Computed values

PET-OMAD-S (machine-learned potential) gives Sn2In2Au (I4/mmm) a C44 of 15.73 GPa.